Computed values

r²SCAN+rVV10 run on MgBa2AsP (space group Cmc21), 600 K finished: a-axis lattice thermal conductivity of a single 100 nm grain = 1.4 W/m-K, grain-interior phonon thermal conductivity parallel to b at 100 nm grain size = 0.63 W/m-K, lattice thermal conductivity along the c axis within a single 100 nm grain = 0.84 W/m-K
r2SCAN run on ZrPO4F (space group C2/c), 600 K finished: a-axis lattice thermal conductivity of a single 100 nm grain = 2.9 W/m-K, grain-interior phonon thermal conductivity parallel to b at 100 nm grain size = 0.99 W/m-K, lattice thermal conductivity along the c axis within a single 100 nm grain = 2.7 W/m-K